| Formula | Space group | Case | Functional | Result |
|---|---|---|---|---|
| Ti₆Co₂NiPd₃ | Cmmm | - | optB86b-vdW | mean density of states in a window of roughly ±0.4 eV centred on E_F 1.235 states/eV per atom |
| CeIrGa3 | Fmm2 | - | HSE | computed energy band gap 0.0 eV |
| FeCoPt6 | Fm-3m | - | MACE-MPA-0 (machine-learned potential) | enthalpy of formation -0.1 eV/atom |
| Mg2CdHgSe4 | I-42m | Bi substituting for Se, 1 in 16 | HSE | computed largest spacing between adjacent energy levels near the Fermi level 0.333 eV; computed HOMO-LUMO gap 0.000 eV |